{"formula": "SbTeSe", "sg": "C2/m, #12", "xc": "r²SCAN", "volume per atom [Å^3/atom]": 31.9}
{"formula": "ordered In0.75Al0.25P(11-20)", "sg": "R-3m, #166", "case": "9.5 Å thick film", "xc": "PET-OMAD-S (machine-learned potential)", "surface formation energy [J/m^2]": 0.74}
{"formula": "La6IrCo(10-10)", "sg": "R-3, #148", "case": "7.8 Å thick film", "xc": "optPBE-vdW", "remark": "doubtful: it includes the strain energy of another functional's geometry", "surface formation energy [J/m^2]": 0.70}
{"formula": "Ta2V3W", "sg": "R-3m, #166", "case": "neutral O_i, cell size N_atoms = 24", "xc": "PBEsol", "remark": "doubtful: the average over energy may be far from the value at the Fermi level itself, and can even change the other way", "near-Fermi-level density of states (DOS, window half-width ≈ 0.4 eV) [states/eV per atom]": 0.645}